{"compound": "TaNbIn", "space_group": "I4mm, #107", "method": "PET-OMat-S (machine-learned potential)", "elastic tensor component C44 [GPa]": 84.35, "Voigt-Reuss-Hill Poisson ratio ν_VRH": 0.302, "longitudinal acoustic velocity (polycrystalline average) [km s⁻¹]": 4.447, "S-wave velocity of the polycrystalline material [km s⁻¹]": 2.369, "Debye characteristic temperature from elastic data [K]": 293.0}
{"compound": "Sc2GaN3", "space_group": "I4/mmm, #139", "system": "at a pressure of 6 GPa", "method": "GGA-PBEsol", "lowest Γ-point phonon frequency excluding acoustic modes (imaginary reported as negative) [1/cm]": 97.43}
{"compound": "Ti4VC4", "space_group": "I4/m, #87", "method": "HSE06", "mean atomic volume [Å³ per atom]": 10.8}
{"compound": "Sc4InC2S", "space_group": "P-6m2, #187", "method": "GGA-PBEsol", "density of electronic states g(E) within roughly 0.2 eV on either side of the Fermi level [states/eV per atom]": 0.352, "Hill-averaged shear modulus G_H [GPa]": 69.62, "VRH Young's modulus [GPa]": 170.8, "elastic tensor component C11 [GPa]": 218.1, "elastic tensor component C12 [GPa]": 62.48, "elastic tensor component C13 [GPa]": 42.55}
{"compound": "TiAu4", "space_group": "I4/m", "method": "r²SCAN", "density of electronic states g(E) within roughly 0.4 eV on either side of the Fermi level [states/eV per atom]": 0.712}
{"compound": "PtPd2Li", "space_group": "P4/mmm, #123", "method": "PET-MAD-S 1.6 (machine-learned potential)", "formation energy [eV per atom]": -0.35}
{"compound": "GaBF4", "space_group": "I-42m, #121", "method": "PET-MAD-S 1.6 (machine-learned potential)", "mean atomic volume [Å³ per atom]": 14.7}
{"compound": "MgZnCdBeSe4", "space_group": "I-4, #82", "method": "MACE-MPA-0 (machine-learned potential)", "bulk elastic modulus [GPa]": 54}
{"compound": "BaAgP", "space_group": "I41md, #109", "method": "HISS+SOC", "theoretical E_g [eV]": 1.12}
{"compound": "K2AgPO4", "space_group": "I-42m", "method": "r²SCAN", "formation energy [eV per atom]": -1.94}
{"compound": "GaAl2PN2", "space_group": "P3m1, #156", "method": "LDA", "density of electronic states g(E) within roughly 0.2 eV on either side of the Fermi level [states/eV per atom]": 0.102}
{"compound": "GaAl3BSb5", "space_group": "R3m", "method": "r²SCAN", "density of electronic states g(E) within roughly 0.2 eV on either side of the Fermi level [states/eV per atom]": 0.029}
{"compound": "ScTi2Al4", "space_group": "I4/mmm, #139", "method": "PET-OMAD-S (machine-learned potential)", "remark": "without LO-TO splitting", "highest-frequency Γ mode without LO–TO splitting [1/cm]": 374}
{"compound": "Al3NAs2", "space_group": "I-4m2, #119", "method": "HSE06", "theoretical E_g^dir [eV]": 0.995}
{"compound": "In3Al3Sb2As4", "space_group": "P3m1, #156", "system": "at a pressure of 3 GPa", "method": "HSE06", "mean atomic volume [Å³ per atom]": 26.5}
{"compound": "ScIn2Ga2N5", "space_group": "R3m, #160", "method": "GGA-PBEsol", "formation energy [eV per atom]": -0.50}
{"compound": "MgCd3SeTe3", "space_group": "P3m1", "system": "-1.5% uniaxial strain along [11-20]", "method": "r²SCAN", "lowest Γ-point phonon frequency excluding acoustic modes (imaginary reported as negative) [1/cm]": 24.30}
{"compound": "ZrTaSi", "space_group": "P4/nmm, #129", "method": "HSE06", "mean atomic volume [Å³ per atom]": 18.1}
{"compound": "LiI", "space_group": "P-3m1", "method": "rev-vdW-DF2", "lowest Γ-point phonon frequency excluding acoustic modes (imaginary reported as negative) [1/cm]": 47.77}
{"compound": "HfSn4S3Se7", "space_group": "P3m1, #156", "method": "rVV10", "elastic tensor component C33 [GPa]": 34.74, "elastic tensor component C44 [GPa]": 9.57, "Voigt-Reuss-Hill Poisson ratio ν_VRH": 0.271}
{"compound": "Au2Ga2SeS3", "space_group": "Cm, #8", "method": "r²SCAN", "electron effective mass [m_e]": 0.75}
{"compound": "La2NiAs2", "space_group": "I4/mmm", "method": "LDA", "mean atomic volume [Å³ per atom]": 25.0}
{"compound": "W2SiP", "space_group": "P4mm, #99", "method": "HSE12s", "mean atomic volume [Å³ per atom]": 13.7}
{"compound": "TiRhCuAl", "space_group": "F-43m, #216", "method": "HSE06", "remark": "without LO-TO splitting", "highest-frequency Γ mode without LO–TO splitting [1/cm]": 297}